First-principles data

orthorhombic Mg3CdN2I2 (Cmm2), +2.4% [010] uniaxial strain by PW91 -> computed smallest direct gap 1.030 eV